amorphous InGaZnO4 generated with a cooling rate of 3 K/ps, Ga atom (bonded to 4 O; 2.60 Å from the defect) at interstitial H (charge +1; as a hydroxyl; nearest metals Zn at 2.6 Å, Ga at 2.6 Å, Zn at 2.7 Å, In at 2.8 Å and In at 3.2 Å) / LAK on r2SCAN geometries (remark: such values missed their lab check; a learned potential made the glass; includes a lasting rearrangement of the glass) / ⁷¹Ga NMR quadrupolar coupling parameter C_Q 13.5 MHz
amorphous In-Ga-Zn oxide (In:Ga:Zn = 1:3:2), Ga atom (bonded to 5 O; 2.60 Å from the defect) at an O vacancy (charge +2; the missing O was bonded to 1 In, 1 Ga and 1 Zn; nearest metals Zn at 1.7 Å, Ga at 2.0 Å, In at 2.3 Å, Ga at 2.6 Å and Ga at 2.8 Å) / LAK on r2SCAN geometries (remark: such values missed their lab check; a learned potential made the glass) / ⁷¹Ga NMR quadrupolar coupling parameter C_Q 17.9 MHz
amorphous form of Ga2O3, Ga atom (bonded to 4 O; 3.90 Å from the defect) at interstitial H (charge -1; as a hydroxyl; nearest metals Ga at 2.4 Å, Ga at 2.5 Å, Ga at 2.5 Å, Ga at 2.6 Å and Ga at 2.9 Å) / LAK on r2SCAN geometries (remark: such values missed their lab check; a learned potential made the glass; metals trap two of the electrons, and in HSE06 such forms are almost never as stable as charge +1) / ⁷¹Ga NMR quadrupolar coupling parameter C_Q 32.5 MHz
a-In–Ga–Zn–O with cation ratio In:Ga:Zn = 1:4:1, Ga atom (bonded to 5 O; to 4 O without the defect; 2.88 Å from the defect) at interstitial H (charge -1; as H on metal; nearest metals Ga at 1.6 Å, Ga at 2.9 Å, Ga at 3.1 Å, In at 3.2 Å and In at 3.2 Å) / HSE06 on r2SCAN geometries (remark: such values missed their lab check; a learned potential made the glass; usually not the lowest form at this charge; includes a lasting rearrangement of the glass) / ⁷¹Ga NMR quadrupolar coupling parameter C_Q -21.0 MHz